{"formula": "NiPtSi2", "sg": "P4mm", "case": "neutral vacancy on the Si sublattice (VSi) (next to 4 Ni, 2 Pt and 4 Si), 32-atom cell, from the pure elements", "xc": "DFT (PBEsol)", "formation energy E_f [eV]": 1.01}
{"formula": "ordered In0.5GaAl0.5O3", "sg": "R3", "case": "neutral Ga antisite on the Al site (GaAl), 40-atom cell, from the pure elements", "xc": "TPSS", "remark": "doubtful: it includes the strain energy of another functional's geometry", "formation energy E_f [eV]": 3.07}
{"formula": "ordered Sn0.5Ge0.5Se2", "sg": "P-3m1", "case": "neutral vacancy on the Se sublattice (VSe) (next to 3 Ge), 24-atom cell, from the pure elements", "xc": "PBE+D3(BJ)", "formation energy E_f [eV]": 0.78}
{"formula": "SnGeSi2O8", "sg": "Imm2", "case": "neutral H interstitial, 36-atom cell, from the pure elements", "xc": "PBE+D3", "remark": "doubtful: it includes the strain energy of another functional's geometry", "formation energy E_f [eV]": 2.12}
{"formula": "Hf3Si3P8", "sg": "C2", "case": "neutral P-on-Si antisite (4-fold site), 28-atom cell, from the pure elements", "xc": "DFT (PBE)", "remark": "doubtful: it includes the strain energy of another functional's geometry", "formation energy E_f [eV]": 0.42}
{"formula": "B1 cadmium oxide", "case": "neutral vacancy on the Cd sublattice (VCd), 32-atom cell, O-rich", "xc": "SevenNet-0 (machine-learned potential)", "formation energy E_f [eV]": 0.51}
{"formula": "CN2NbW2", "sg": "C2", "case": "neutral N interstitial (N_i), 24-atom cell, from the pure elements", "xc": "DFT (PBEsol)", "formation energy E_f [eV]": 4.29}
{"formula": "NiTi2", "sg": "Fm-3m", "case": "neutral Ni antisite on the Ti site (NiTi), 24-atom cell, Ti-rich", "xc": "PET-OMat-S (machine-learned potential)", "formation energy E_f [eV]": -0.62}
{"formula": "CaCdH4O4", "case": "neutral vacancy on the H sublattice (VH) (site 1 of 2) in a sheet, 20-atom cell, from the pure elements", "xc": "DFT (PBE)", "formation energy E_f [eV]": 2.87}
{"formula": "double perovskite strontium aluminum tantalate", "case": "neutral Sr antisite on the Ta site (SrTa), 40-atom cell, from the pure elements", "xc": "DFT (PBE)", "formation energy E_f [eV]": 10.85}
{"formula": "AlB2P3", "sg": "P3m1", "case": "neutral P-on-B antisite (site 2 of 2), 24-atom cell, from the pure elements", "xc": "DFT (PBE)", "formation energy E_f [eV]": 2.11}
{"formula": "germanium nitride", "sg": "I-43d", "case": "neutral vacancy on the Ge sublattice (VGe), 28-atom cell, Ge-rich", "xc": "SevenNet-0 (machine-learned potential)", "formation energy E_f [eV]": 8.32}